Bi2Te3, two-dimensional crystal, uniaxially strained by +3% along a shortest lattice vector | GGA-PBEsol (remark: doubtful) | mh* (harmonic average over directions): 0.351 m0
Cu3CSe (Amm2) | PET-OMat-S (machine-learned potential) | cell volume per atom: 12.9 A^3/atom
Ga2Ag (P4/mmm, No. 123) | GGA-PBE | a-axis lattice constant: 3.020 Å | c-axis lattice parameter: 6.215 Å | ρ_calc: 7.247 g/cm³ | average nearest-neighbor distance: 2.635 Å
β-Ge3N4 (P6_3/m, No. 176), -1.2% equibiaxial strain in (0001) | GGA-PBE | cell volume per atom: 12.6 A^3/atom